Computed values

Task: estimate the r²SCAN with semicore states result for an O atom (bonded to 2 In and 1 Zn at 2.03 to 2.13 Å) in low-density non-crystalline InGaZnO₄ (mass density 4.75 g/cm³) (undefected host, quenched structure no. 5) (remark: such values missed their lab check; a learned potential made the glass).
Answer: quadrupole coupling C_Q of ¹⁷O 3.98 MHz

Task: estimate the ωB97X-D3(BJ) result for the transition structure for formation of SiHCl₂CH₂CH₃ and Zn(C₂H₅)Cl via gas-phase ligand exchange of SiHCl₃ with Zn(C₂H₅)₂ (on the singlet potential energy surface).
Answer: Si-Cl distance (breaking bond) 2.11 Å, Si-Cl Mayer bond order (breaking bond) 0.98, Zn-C distance (breaking bond) 2.11 Å, Zn-C Mayer bond order (breaking bond) 0.53, Si-C distance (forming bond) 2.28 Å and Si-C Mayer bond order (forming bond) 0.54

Q: What does DFT (r2SCAN) give for Ca-doped, O-deficient tetragonal ZrO₂ (P42/nmc) with Ca on 3.12% of cation sites and compensating vacancies on 1.56% of O sites (fully relaxed, single Zr₃₁CaO₆₃ SQS) (remark: the same calculation in r2SCAN+rVV10 missed its lab check)?
A: The mean static permittivity (at fixed strain) is 52.8, the lowest principal static permittivity (at fixed strain) is 19.7, the middle principal static permittivity (at fixed strain) is 65.9 and the highest principal static permittivity (at fixed strain) is 72.7.

Q: What does r²SCAN-D4/SMD//B3LYP-D4 give for the aqueous reaction H2O2 + GeF2(SiH3)2 → H2O + GeF2(SiH3)(OSiH3) (undissociated molecules at 1 mol/L in pure water, no explicit solvent) (remark: checked against only a few measurements)?
A: The Gibbs energy of reaction at 25 °C is -440.8 kJ/mol.